According to rev-vdW-DF2//r2SCAN+rVV10, the reaction O-H* + Hf(OiPr)4 → O-Hf(OiPr)3* + iPrOH (Hf(OiPr)4 = tetraisopropoxohafnium) at a full inhibitor layer of (dimethylamino)trimethylsilane (bound by SiMe3(NMe2) + H* → SiC3H9* + C2H7N; 2.8 per nm²), less one molecule per cell, on amorphous SiO2 surface with an OH density of 4.1 nm⁻² (1.45 nm² surface unit cell) (remark: not checked against measurements; crowded by its periodic images; from a constrained structure, not a true saddle; one patch of a glass that a learned potential made; the slab has a lower form) has an energy barrier with respect to the adsorbed state of 0.32 eV.

According to optB88-vdW//r2SCAN+rVV10, the reaction SiMe3Cl → SiC3H9* + Cl* (SiMe3Cl = chlorotrimethylsilane) on clean TiN(100) (1.16 nm² surface unit cell) (remark: r2SCAN+rVV10 missed its lab check on barriers; its electronic state is in doubt) has an energy barrier with respect to the adsorbed state of 1.05 eV and a transition-state energy relative to the separated reactants of 0.34 eV.

At the optB88-vdW//r2SCAN+rVV10 level, the reaction MeSH → CH3S* + H* (by C-H scission; MeSH = methanethiol) on bare W(110) surface (1.13 nm² surface unit cell) (remark: r2SCAN+rVV10 missed its lab check on barriers) shows an energy barrier with respect to the adsorbed state of 0.83 eV and a transition-state energy relative to the separated reactants of -0.72 eV.

According to HSE06-D3(BJ)//r2SCAN+rVV10, the reaction O-H* + SnCl4 → O-SnCl3* + HCl on amorphous Al2O3 surface with an OH density of 7.2 nm⁻² (1.11 nm² surface unit cell) (remark: r2SCAN+rVV10 missed its lab check on barriers; one patch of a glass that a learned potential made; other bonds change too; the products lie above the transition state; the slab has a lower form) has an energy barrier with respect to the adsorbed state of 0.59 eV and a transition-state energy relative to the separated reactants of -1.06 eV.

At the ωB97M-V//r2SCAN+rVV10 level, the reaction O-H* + Ru(EtCp)(NC4H4) → O-Ru(EtCp)* + pyrrole (Ru(EtCp)(NC4H4) = (ethylcyclopentadienyl)(pyrrolyl)ruthenium) on β-Si3N4(0001) surface with OH and NH densities of 6.0 and 6.0 nm⁻², respectively (1.50 nm² surface unit cell) (remark: r2SCAN+rVV10 missed its lab check on barriers; the slab has a lower form) shows an energy barrier with respect to the adsorbed state of 1.29 eV and a transition-state energy relative to the separated reactants of 0.22 eV.

At the r2SCAN+rVV10 level, the reaction HfCl4 → HfCl3* + Cl* (dissociative adsorption) on bare Pt(111) surface (surface cell area 1.07 nm²) (remark: this method missed its lab check on barriers; its electronic state is in doubt) shows an activation energy with respect to the adsorbed reactant of 0.32 eV, a transition-state energy relative to the separated reactants of -1.68 eV, an energy barrier of the reverse step of 0.31 eV and an overall barrier height, largest energy difference between any state and a later, higher one of 0.32 eV.

According to r2SCAN+rVV10, the reaction O-H* + Ru(PhEt)(Et-chd) → O-Ru(PhEt)(Et-chd·H)* (Ru(PhEt)(Et-chd) = (1-ethyl-1,4-cyclohexadiene)(ethylbenzene)ruthenium) on amorphous HfO2 surface with an OH density of 6.7 nm⁻² (1.19 nm² surface unit cell) (remark: this method missed its lab check on barriers; a lower path may exist; a structure isn't fully relaxed; crowded by its periodic images; one patch of a glass that a learned potential made) has an energy barrier with respect to the adsorbed state of 1.37 eV and a transition-state energy relative to the separated reactants of -0.03 eV.

At the r2SCAN+rVV10 level, the reaction PH3(g) → PH2* + H* (dissociative adsorption) at the two atoms of one dimer (bare Ge and bare Ge) on clean Ge(001)-2×1, strained by −3.0% in its plane (2.41 nm² cell) (remark: this method missed its lab check on barriers) shows an activation energy with respect to the adsorbed reactant of 0.92 eV, a transition-state energy relative to the separated reactants of -0.13 eV and an energy barrier of the reverse step of 1.41 eV.

At the r2SCAN+rVV10 level, the etch step (*Ge)2Ge(OH)2 + H2O(g) → (*Ge)Ge(OH)3 + *GeH (H2O breaking the Ge-Ge back bond; once the site has reacted with 1 H2O) on Si0.5Ge0.5(100)-(2×1), with one H on each dimer atom (surface unit cell of 1.22 nm²) (remark: this method missed its lab check on barriers; one random arrangement of the alloy) shows a reaction barrier with respect to the adsorbed reactant of 1.55 eV, a transition-state energy relative to the separated reactants of 1.05 eV and an Eb,rev of 0.90 eV.

At the rev-vdW-DF2//r2SCAN+rVV10 level, the reaction Si-H* + Si2H6 → Si-SiH3* + SiH4 on Si(100)-(2×1):H with one H per dimer atom (1.18 nm² surface unit cell) (remark: r2SCAN+rVV10 missed its lab check on barriers) shows an energy barrier with respect to the adsorbed state of 2.13 eV and a transition-state energy relative to the separated reactants of 1.78 eV.

According to ωB97M-V//r2SCAN+rVV10, the reaction O-H* + HfCp(OMe)3 → O-Hf(C5H5)(OMe)2* + MeOH (HfCp(OMe)3 = (cyclopentadienyl)trimethoxohafnium) on amorphous Ta2O5 surface with an OH density of 4.7 nm⁻² (1.27 nm² surface unit cell) (remark: r2SCAN+rVV10 missed its lab check on barriers; includes a rearrangement of the surface; one patch of a glass that a learned potential made; the slab has a lower form) has an energy barrier with respect to the adsorbed state of 0.75 eV.

At the r2SCAN+rVV10 level, the reaction Zn(CH3)2(g) → ZnCH3* + CH3* (dissociative adsorption; ZnCH3 goes to the As atom and CH3 to the Ga atom) at two bonded surface atoms (bare Ga and bare As) on clean (110) face of GaAs (surface cell area 1.35 nm²) (remark: this method missed its lab check on barriers; a barrierless path may exist; a lower path may exist) shows an activation energy with respect to the adsorbed reactant of 0.01 eV, a transition-state energy relative to the separated reactants of -0.57 eV, an energy barrier of the reverse step of 0.80 eV and an overall barrier height, largest energy difference between any state and a later, higher one of 0.01 eV.

At the rev-vdW-DF2//r2SCAN+rVV10 level, the reaction SiH4(g) + H* → SiH3* + H2(g) (exchange with a surface group; the molecule's H atom bonds to the surface group's H atom, and the rest of the molecule stays on the surface) at a surface P atom on H-covered GaP(001)-2×2 (one H on each dimer, 1.18 nm² cell) (remark: not checked against measurements) shows an activation energy with respect to the adsorbed reactant of 1.36 eV, a transition-state energy relative to the separated reactants of 1.12 eV, a barrier for the back reaction of the adsorbed products of 0.87 eV and an overall energy barrier including desorption (largest rise from any state to a later one) of 1.36 eV.

At the RPBE//r2SCAN+rVV10 level, the reaction GeH4(g) + H* → GeH3* + H2(g) (exchange with a surface group; the molecule's H atom bonds to the surface group's H atom, and the rest of the molecule stays on the surface) at a surface Ga atom on H-covered GaN(0001) (H on three top atoms in four, 1.05 nm² cell) (remark: not checked against measurements) shows an activation energy with respect to the adsorbed reactant of 1.47 eV, a transition-state energy relative to the separated reactants of 1.40 eV and a barrier for the back reaction of the adsorbed products of 1.38 eV.

At the RPBE//r2SCAN+rVV10 level, the etch step *CuF + *F → CuF2(g) (the Cu is an adatom, and takes F from the terrace) on Cu(100) with 1.0×10¹⁴ F/cm² on its terrace (surface unit cell of 1.01 nm²) (remark: not checked against measurements; a higher saddle may lie on the way) shows an energy barrier of 0.19 eV and an ETS − E_products(ads) of 0.45 eV.

At the r2SCAN+rVV10 level, the reaction O-H* + HfCp(OMe)3 → O-Hf(C5H5)(OMe)2* + MeOH (HfCp(OMe)3 = (cyclopentadienyl)trimethoxohafnium) on monoclinic ZrO2(-111), hydroxylated (4.5 bridging OH per nm²) (1.33 nm² surface unit cell) (remark: this method missed its lab check on barriers; a lower path may exist; includes a rearrangement of the surface) shows an energy barrier with respect to the adsorbed state of 1.10 eV.

According to HSE06-D3(BJ)//r2SCAN+rVV10, the reaction H* + H* → H2(g) (recombinative desorption) at the two atoms of one dimer (Si-H and Si-H) on otherwise bare Si(001)-(2×1) with one Sb atom immediately beneath the site (surface cell area 2.36 nm²) (remark: r2SCAN+rVV10 missed its lab check on barriers; a lower path may exist) has an activation energy Ea of 2.57 eV and a barrier for the back reaction of the adsorbed products of 0.54 eV.

According to ωB97M-V//r2SCAN+rVV10, the reaction O-H* + MoO2(acac)2 → O-MoO(OH)(acac)2* (MoO2(acac)2 = bis(acetylacetonato)dioxomolybdenum) on amorphous TiO2 surface with an OH density of 4.1 nm⁻² (1.46 nm² surface unit cell) (remark: r2SCAN+rVV10 missed its lab check on barriers; a higher saddle may lie on the way; a lower path may exist; a lower, reacted state exists; one patch of a glass that a learned potential made) has an energy barrier with respect to the adsorbed state of 1.46 eV.

At the r2SCAN+rVV10 level, the reaction [C5H7O2]* + MoOF4 → F* + [C5H7O2]MoOF3* at a full inhibitor layer of acetylacetone (enol) (bound by Hacac → C5H7O2* + ½ H2; 3.3 per nm²) on bare Mo(110) surface (1.54 nm² surface unit cell) (remark: not checked against measurements; from a constrained structure, not a true saddle; the adsorbed precursor is ionized, so this holds only at about one per cell) shows an energy barrier with respect to the adsorbed state of 0.78 eV.

According to HSE06-D3(BJ)//r2SCAN+rVV10, the reaction SiMe3(NMe2) → SiMe3* + NMe2* (SiMe3(NMe2) = (dimethylamino)trimethylsilane) on amorphous MoO3 slab with a surface OH density of 4.1 per nm², modeling the native oxide on molybdenum (1.46 nm² surface unit cell) (remark: r2SCAN+rVV10 missed its lab check on barriers; a lower, reacted state exists; an electron probably moves on adsorption; one patch of a glass that a learned potential made; the adsorbed molecule is an ion) has an energy barrier with respect to the adsorbed state of 1.08 eV.

According to rev-vdW-DF2//r2SCAN+rVV10, the reaction [C6H17N2Si]* + TiCl4 → Cl* + [C6H17N2Si]TiCl3* at a full inhibitor layer of bis(dimethylamino)dimethylsilane (bound by SiMe2(NMe2)2 → SiC6H17N2* + ½ H2; 1.9 per nm²) on bare Ru(0001) (1.57 nm² cell) (remark: not checked against measurements; from a constrained structure, not a true saddle; the adsorbed precursor is ionized, so this holds only at about one per cell) has an energy barrier with respect to the adsorbed state of 0.48 eV.

At the PBE0-D3(BJ) on r2SCAN+rVV10 geometries level, the reaction Si-N + HF → Si-F + H-N of one molecule with one Si-N bond in Si2N2O in non-crystalline form (for the bond with the lowest-lying transition state identified) (remark: barely checked against measurements; a learned potential made the glass; probably about 0.2 eV too low, to judge by coupled cluster on molecules; the molecule may have easier ways to react; the attacked bond doesn't fully break) shows an activation barrier ΔE‡ referenced to the molecule's most stable precursor state at the bond of 0.39 eV.

At the r2SCAN on r2SCAN+rVV10 geometries level, the reaction Al-O + NH3 → Al-NH2 + H-O of one molecule with one Al-O bond in HfAl2O5 in non-crystalline form (single typical site, bond length 1.79 Å, target Al coordination: 4 O, leaving O coordination: 1 Al and 2 Hf, angles to the bond at O: 120°, 128°) (remark: barely checked against measurements; a learned potential made the glass; other bonds change too; probably about 0.2 eV too low, to judge by coupled cluster on molecules; the search is unsure in glasses with a metal; includes the molecule's move from another atom, where it may react more easily; the attacked bond doesn't fully break; a higher saddle may lie on the way) shows an activation barrier ΔE‡ referenced to the molecule's most stable precursor state at the bond of 2.56 eV.

At the r2SCAN+rVV10 level, the reaction Ru(dmbd)(CO)3 → Ru(dmbd)(CO)2* + CO* (dissociative adsorption; dmbd = 2,3-dimethylbutadiene) on bare Ta(110) surface (surface cell area 1.23 nm²) (remark: this method missed its lab check on barriers) shows an activation energy with respect to the adsorbed reactant of 0.43 eV, a transition-state energy relative to the separated reactants of -7.67 eV and an energy barrier of the reverse step of 0.88 eV.